Computed values

orthorhombic BiSbS3 [#62] by r2SCAN+rVV10 → ρ_calc 5.72 g/cm³, energy above the lowest-energy combination of other phases 2 meV per atom, cohesive energy 3.30 eV/atom
HfCuGe2 [P4/nmm] by r2SCAN+rVV10 → ρ_calc 10.07 g/cm³, energy above the lowest-energy combination of other phases -15 meV per atom, cohesive energy 5.18 eV/atom, DOS(EF) 0.37 per eV per atom
θ-Al13Fe4 [#12] by r2SCAN → ρ_calc 3.98 g/cm³, energy above the lowest-energy combination of other phases -10 meV per atom, cohesive energy 4.07 eV/atom, DOS(EF) 0.21 per eV per atom [expt.: density = 3.847 g/cm³ (monoclinic, single crystal)]
Dy3Lu2Se7 [C2/m] by r2SCAN → ρ_calc 7.66 g/cm³, energy above the lowest-energy combination of other phases 24 meV per atom, DOS(EF) 0.12 per eV per atom
tetragonal Sc5Te4 [#87] by r2SCAN+rVV10 → ρ_calc 5.08 g/cm³, energy above the lowest-energy combination of other phases 68 meV per atom, cohesive energy 4.61 eV/atom, DOS(EF) 0.69 per eV per atom
orthorhombic TcZr23N12 [#25], non-spin-polarized by r2SCAN → ρ_calc 6.86 g/cm³, cohesive energy 6.73 eV/atom, DOS(EF) 0.389 per eV per atom
BaAu2O4 [I41/a] by r2SCAN → ρ_calc 9.19 g/cm³, energy above the lowest-energy combination of other phases -227 meV per atom, cohesive energy 4.11 eV/atom
orthorhombic strontium bromide iodide (SrIBr) [#62] by r2SCAN+rVV10 → ρ_calc 4.93 g/cm³, energy above the lowest-energy combination of other phases -16 meV per atom, cohesive energy 3.84 eV/atom
triclinic Ni9ZnO10 [#2] by r2SCAN+U+rVV10 → ρ_calc 6.86 g/cm³, energy above the lowest-energy combination of other phases 10 meV per atom
beta-lead(IV) oxide by r2SCAN → ρ_calc 9.39 g/cm³, cohesive energy 3.80 eV/atom, DOS(EF) 0.043 per eV per atom [expt.: density = 9.42 g/cm³ (plattnerite (rutile type)), cohesive energy = 3.354 eV per atom (298.15 K, atomisation enthalpy at 298 K)]
Rb2GeTeO6 [Imma] by r2SCAN → ρ_calc 5.56 g/cm³, energy above the lowest-energy combination of other phases 174 meV per atom, cohesive energy 3.93 eV/atom
NaFeN [P63mc] by r2SCAN → ρ_calc 3.61 g/cm³, energy above the lowest-energy combination of other phases 70 meV per atom, cohesive energy 3.66 eV/atom
trigonal CdO2C2N2 [#164] by r2SCAN+rVV10 → ρ_calc 3.19 g/cm³, energy above the lowest-energy combination of other phases 172 meV per atom, cohesive energy 5.16 eV/atom
triclinic TcW12Sc7O48 [#1] by r2SCAN → ρ_calc 4.53 g/cm³, energy above the lowest-energy combination of other phases 15 meV per atom, cohesive energy 6.61 eV/atom
tetragonal In2Ir4SrGe4 [#121] by r2SCAN → ρ_calc 10.81 g/cm³, energy above the lowest-energy combination of other phases -55 meV per atom, cohesive energy 5.15 eV/atom
hexagonal hafnium mononitride (HfN) [#194] by r2SCAN → ρ_calc 13.55 g/cm³, cohesive energy 7.34 eV/atom, DOS(EF) 0.167 per eV per atom [expt.: HfN (NaCl type, Fm-3m): density = 13.8 g/cm³ (X-ray density), cohesive energy = 7.99 eV per atom]
tetragonal V2Ba3O7 [#139] by r2SCAN+rVV10 → ρ_calc 6.36 g/cm³, energy above the lowest-energy combination of other phases 31 meV per atom, cohesive energy 6.08 eV/atom
hexagonal Nb2Ba4O9 [#176] by r2SCAN → ρ_calc 5.49 g/cm³, energy above the lowest-energy combination of other phases -5 meV per atom, cohesive energy 6.25 eV/atom
orthorhombic HfCs2O3 [#36] by r2SCAN → ρ_calc 5.28 g/cm³, energy above the lowest-energy combination of other phases 80 meV per atom, cohesive energy 5.32 eV/atom
tetragonal GaMnV6 [#123] by r2SCAN → ρ_calc 6.78 g/cm³, energy above the lowest-energy combination of other phases 90 meV per atom, cohesive energy 4.37 eV/atom, DOS(EF) 0.95 per eV per atom
MnAl2Si [P42/mnm] by r2SCAN → ρ_calc 3.76 g/cm³, energy above the lowest-energy combination of other phases 86 meV per atom, cohesive energy 3.93 eV/atom
tetragonal magnesium indium sulfide (MgIn2S4) [#91] by r2SCAN+rVV10 → ρ_calc 4.12 g/cm³, energy above the lowest-energy combination of other phases -6 meV per atom, cohesive energy 3.83 eV/atom [expt.: MgIn2S4 (spinel, Fd-3m): density = 4.132 g/cm³ (X-ray density)]
monoclinic BePd48P15 [#8] by r2SCAN → ρ_calc 9.95 g/cm³, energy above the lowest-energy combination of other phases -5 meV per atom, cohesive energy 4.44 eV/atom, DOS(EF) 0.32 per eV per atom
rhombohedral ZrPdF6 [#148] by r2SCAN → ρ_calc 4.20 g/cm³, energy above the lowest-energy combination of other phases 40 meV per atom, cohesive energy 4.90 eV/atom
monoclinic Cd2MgSe2S [#9] by r2SCAN → ρ_calc 4.54 g/cm³, energy above the lowest-energy combination of other phases 44 meV per atom, cohesive energy 3.00 eV/atom
BaBiHf7O16 [P1] by r2SCAN → ρ_calc 9.54 g/cm³, energy above the lowest-energy combination of other phases 101 meV per atom, cohesive energy 7.23 eV/atom
2H-niobium disulphide [#194] by r2SCAN+rVV10 → ρ_calc 4.45 g/cm³, energy above the lowest-energy combination of other phases -2 meV per atom [expt.: density = 4.41 g/cm³ (hexagonal)]
Cd2CoTeO6 [P21/c] by r2SCAN+U → ρ_calc 7.27 g/cm³, energy above the lowest-energy combination of other phases 6 meV per atom
cubic GaIn3P4 [#215] by r2SCAN+rVV10 → ρ_calc 4.64 g/cm³, energy above the lowest-energy combination of other phases 18 meV per atom, cohesive energy 3.52 eV/atom
trigonal WTi2O6 [#162] by r2SCAN+U+rVV10 → ρ_calc 6.54 g/cm³, energy above the lowest-energy combination of other phases 52 meV per atom
orthorhombic Pd3MnO6 [#65] by r2SCAN+U → ρ_calc 6.99 g/cm³, energy above the lowest-energy combination of other phases 13 meV per atom
Sr2CrO4 [I4/mmm] by r2SCAN+U → ρ_calc 5.31 g/cm³, energy above the lowest-energy combination of other phases -16 meV per atom